Simulation summary

DFT (r2SCAN) gives the point defect Co$_{\mathrm{Ni}}$ in beta-NiAl (remark: not checked against measurements) a relaxation volume of 0.2 Å³, a local moment on the solute of 1.1 μB, a change in the total moment from the defect of 1.5 μB, a slope of the formation energy with tensile biaxial strain in the (001) plane of -1 meV/% and a slope of the formation energy with tensile strain under uniaxial stress along [100] of 0 meV/%.

hybrid DFT (HSE06) predicts that the F$_{\mathrm{O}}$–C$_{\mathrm{O}}$ complex in bixbyite In$_{2}$O$_{3}$ [Ia-3] (global-minimum configuration found for each charge state) (remark: not checked against measurements) has a relaxation volume (charge -1, Fermi level at the valence band top) of 10.9 Å³, a relaxation volume (charge -1, Fermi level at the conduction band bottom) of 5.0 Å³, a slope of the formation energy with tensile biaxial strain in the (001) plane (charge -1, Fermi level at the valence band top, minimum over orientations) of -130 meV/%, a slope of the formation energy with tensile biaxial strain in the (001) plane (charge -1, Fermi level at the valence band top, maximum over orientations) of -107 meV/%, a slope of the formation energy with tensile strain under uniaxial stress along [110] (charge -1, Fermi level at the valence band top, minimum over orientations) of -54 meV/% and a slope of the formation energy with tensile strain under uniaxial stress along [110] (charge -1, Fermi level at the valence band top, maximum over orientations) of -22 meV/%.